Calculated properties

Task: estimate the DFT (r2SCAN) result for tetragonal TiCo<sub>6</sub>Al (space group #123).
Answer: bare Drude plasma energy 3.72 eV, lowest principal unscreened plasma frequency 3.16 eV, first (lowest) plasmon energy 14.26 eV, Q<sub>LSP</sub> (−ε′/ε″) at 633 nm 0.23, fraction of incident sunlight absorbed by an opaque specimen 37 % and T<sub>lum</sub> (film thickness 10 nm) 17 %

Q: What does DFT (r2SCAN) give for SrCa5Zn4 (space group P4/mmm)?
A: The bare Drude plasma energy is 4.49 eV, the lowest principal unscreened plasma frequency is 3.76 eV, the first (lowest) plasmon energy is 9.46 eV, the Q<sub>LSP</sub> (−ε′/ε″) at 633 nm is 1.1, the fraction of incident sunlight absorbed by an opaque specimen is 31 % and the T<sub>lum</sub> (film thickness 10 nm) is 47 %.

Q: What does DFT (r2SCAN) give for hexagonal NiAl<sub>6</sub>Si<sub>2</sub> (space group #189)?
A: The bare Drude plasma energy is 5.77 eV, the lowest principal unscreened plasma frequency is 4.86 eV, the first (lowest) plasmon energy is 17.27 eV, the fraction of incident sunlight absorbed by an opaque specimen is 31 %, the T<sub>lum</sub> (film thickness 10 nm) is 8 % and the width of the hyperbolic region is 0.00 eV.

Task: estimate the DFT (r2SCAN) result for hexagonal Hf (space group #191).
Answer: bare Drude plasma energy 3.59 eV, lowest principal unscreened plasma frequency 3.47 eV, first (lowest) plasmon energy 16.91 eV, fraction of incident sunlight absorbed by an opaque specimen 43 %, T<sub>lum</sub> (film thickness 10 nm) 22 % and width of the hyperbolic region 0.00 eV

Task: estimate the DFT (r2SCAN) result for tetragonal YRuPtSi<sub>2</sub> (space group #119).
Answer: bare Drude plasma energy 4.34 eV, lowest principal unscreened plasma frequency 3.78 eV, first (lowest) plasmon energy 17.69 eV, fraction of incident sunlight absorbed by an opaque specimen 46 %, T<sub>lum</sub> (film thickness 10 nm) 28 % and width of the hyperbolic region 0.00 eV

Q: What does DFT (r2SCAN) give for tetragonal Cu<sub>7</sub>Ag (space group #123)?
A: The bare Drude plasma energy is 8.76 eV, the lowest principal unscreened plasma frequency is 8.49 eV, the Q<sub>LSP</sub> (−ε′/ε″) at 633 nm is 1.4, the fraction of incident sunlight absorbed by an opaque specimen is 18 %, the T<sub>lum</sub> (film thickness 10 nm) is 40 % and the average interband ε₂ between 800 and 2500 nm is 4.1.

Task: estimate the DFT (r2SCAN) result for tetragonal YRuPdGe<sub>2</sub> (space group #119).
Answer: bare Drude plasma energy 3.97 eV, lowest principal unscreened plasma frequency 3.37 eV, first (lowest) plasmon energy 15.22 eV, Q<sub>LSP</sub> (−ε′/ε″) at 633 nm 0.42, fraction of incident sunlight absorbed by an opaque specimen 45 % and T<sub>lum</sub> (film thickness 10 nm) 36 %

Q: What does DFT (r2SCAN) give for tetragonal Sr<sub>2</sub>MgRh<sub>4</sub>Sb<sub>3</sub> (space group #115)?
A: The bare Drude plasma energy is 3.40 eV, the lowest principal unscreened plasma frequency is 3.11 eV, the first (lowest) plasmon energy is 13.73 eV, the Q<sub>LSP</sub> (−ε′/ε″) at 633 nm is 0.07, the fraction of incident sunlight absorbed by an opaque specimen is 43 % and the T<sub>lum</sub> (film thickness 10 nm) is 33 %.